Simulation summary

Formula  Symmetry  Case  Functional  Electron work function [eV]
tetragonal Hf4RhCu(102) surface  No. 123  -  r2SCAN+rVV10  4.09
tetragonal Hf4GaP(332) surface  No. 124  -  r2SCAN+rVV10  4.16
In3SbTe2  Immm  (010) surface  RPBE  4.26
orthorhombic Sr2Pt2Cd(011) surface  No. 71  -  DFT-r2SCAN  3.26
FeCo2  P-3m1  (11-20) surface  DFT-r2SCAN  4.88
monoclinic BaMg6Si2(31-1) surface  No. 12  -  DFT-r2SCAN  3.32
orthorhombic Ca3Pt2P3(010) surface  No. 63  -  DFT-r2SCAN  3.31
cubic HoIn(210) surface  No. 221  -  DFT-PBEsol  3.58
LuRh  Pm-3m  (110) surface  DFT-r2SCAN  3.84
orthorhombic Cu5Au3(221) surface  No. 65  -  RPBE  4.72
cubic Pr3Sn(111) surface  No. 221  -  DFT-r2SCAN  3.23
cubic Sc3AlO(111) surface  No. 221  -  r2SCAN+rVV10  4.11
rhombohedral AgGaAl2(10-11) surface  No. 166  -  DFT-r2SCAN  4.27
Mg2Rh3Sn  Cmmm  (010) surface  DFT-r2SCAN  4.23
SnGe3  P-4m2  (210) surface  DFT-r2SCAN  4.59
Nb2O3  C2/c  (201) surface  DFT-r2SCAN  4.50
monoclinic Hf4Rh5Ir(510) surface  No. 12  -  DFT-r2SCAN  4.42
tetragonal CuAuSn(001) surface  No. 139  -  DFT-r2SCAN  4.61
tetragonal YAgSb2(113) surface  No. 129  -  DFT-r2SCAN  4.21
rhombohedral Y2Al3Si(02-21) surface  No. 166  -  DFT-r2SCAN  3.69
YMnIr  Imma  (121) surface  DFT-r2SCAN  3.59
tetragonal Ti4N5(130) surface  No. 87  -  DFT-r2SCAN  3.72
orthorhombic MoPt3Si4(210) surface  No. 62  -  DFT-r2SCAN  5.02
hexagonal HfTiAl(11-24) surface  No. 194  -  DFT-r2SCAN  3.93